At the SCAN+rVV10 level, Cl1 Ga1 S1 (Amm2) (+1.5% (001) biaxial strain) shows an electron effective mass of 0.31 mₑ.

At the DFT-PBEsol level, Br1 I1 K1 Rb1 (P4/mmm) (-0.8% (110) biaxial strain) shows a strain energy E_s of 0.648 meV/atom and a mean biaxial stress (tension positive) of -0.285 GPa.

According to rVV10, C7H10O5 (P1) (external pressure of 3 GPa) (remark: without LO-TO splitting) has a highest-frequency Γ mode without LO–TO splitting of 3095 cm-1.

At the rev-vdW-DF2 level, Ge1 Mn1 O2 (Cmc2_1) (+2% (010) biaxial strain) shows an electron effective mass of 0.39 mₑ.

At the rev-vdW-DF2 level, HfZrNb2N4 (P3m1) shows a volume of 14 Å³/atom.

According to PET-OMat-S (machine-learned potential), Au1 Sn1 (Pm-3m) has a K_0 of 73 GPa.

At the DFT-HSE06 level, Cs2RbBiF6 (Fm-3m) shows a theoretical E_gap of 6.1 eV.

At the SevenNet-0 (machine-learned potential) level, Al3 Np1 (Pm-3m) (uniaxial strain ε = +1.5% along [110]) (remark: not the ground state; without LO-TO splitting) shows a highest-frequency Γ mode without LO–TO splitting of 218 cm-1.